- AuBiAsCl (R3m), sheet, 2 layers: vdW-DF-C09 (remark: doubtful) E_vac − EF 5.1 eV